According to harmonic transition-state theory on RPBE//rev-vdW-DF2, the reaction CH2C* → CH2* + C* on Al-terminated Al3Ti(110) (remark: the saddle has no imaginary mode on a rigid slab) has a log10(k$_f$/s⁻¹) at 200 °C of -3.3, a log10(k$_f$/s⁻¹) at 300 °C of -0.4, a log10(k$_f$/s⁻¹) at 400 °C of 1.6 and a 300 °C reverse rate constant per site at unit coverages, log10(k/s⁻¹) of 5.4. According to harmonic transition-state theory on optB88-vdW//rev-vdW-DF2, CNH* → NH* + C* on the Si-terminated C49-TiSi$_2$(021) surface (a < c < b) (remark: the same calculation in rev-vdW-DF2 missed its lab check on barriers) has a log10(k$_f$/s⁻¹) at 200 °C of 6.5, a log10(k$_f$/s⁻¹) at 300 °C of 7.7, a log10(k$_f$/s⁻¹) at 400 °C of 8.5 and a 300 °C reverse rate constant per site at unit coverages, log10(k/s⁻¹) of -4.9.